DFT results

Hf4VO8 [C2/m] by r²SCAN+U+rVV10 => volume 12.6 A^3/atom
monoclinic GaAl7C32N16H32Br24 [C2] by r²SCAN+D4 => volume 15.4 A^3/atom